| Crystal | Symmetry | Functional | Result |
|---|---|---|---|
| IPbSbSeTe | Pnma | r2SCAN+rVV10 | theoretical bandgap 1.35 eV |
| Ge₃Lu₅ | P6₃/mcm | r2SCAN meta-GGA | volume 22.8 A^3/atom |